Q: What does PET-OMAD-S (machine-learned potential) give for Ba8Pt3Pd2 (C2/m)?
A: The modulus of rigidity (Hill average) is 10.98 GPa, the Young's modulus E in the Hill approximation is 28.87 GPa, the ν (Hill average) is 0.314, the longitudinal acoustic velocity (polycrystalline average) is 2.550 km/s, the v_t (polycrystal) is 1.328 km/s and the Debye temperature (elastic) is 130.6 K.

Task: estimate the PET-MAD-S 1.6 (machine-learned potential) result for Mg4AgIn5 (P4/mmm).
Answer: modulus of rigidity (Hill average) 15.30 GPa, Young's modulus E in the Hill approximation 41.50 GPa, second-order elastic constant C11 76.74 GPa, second-order elastic constant C12 33.77 GPa, second-order elastic constant C13 34.69 GPa and second-order elastic constant C33 74.43 GPa

Q: What does HSE give for Be2Si2As3P (C2)?
A: The modulus of rigidity (Hill average) is 67.38 GPa, the Young's modulus E in the Hill approximation is 161.4 GPa, the excess enthalpy over a mechanical mixture of I-42d BeSiP2 and I-42d BeSiAs2 is 4.215 meV per atom, the ν (Hill average) is 0.198, the longitudinal acoustic velocity (polycrystalline average) is 6.904 km/s and the v_t (polycrystal) is 4.238 km/s.

Q: What does PET-OMat-S (machine-learned potential) give for ScZrSe (P4/nmm)?
A: The modulus of rigidity (Hill average) is 35.36 GPa, the Young's modulus E in the Hill approximation is 91.78 GPa, the second-order elastic constant C11 is 106.7 GPa, the second-order elastic constant C12 is 76.75 GPa, the second-order elastic constant C13 is 46.10 GPa and the second-order elastic constant C33 is 130.1 GPa.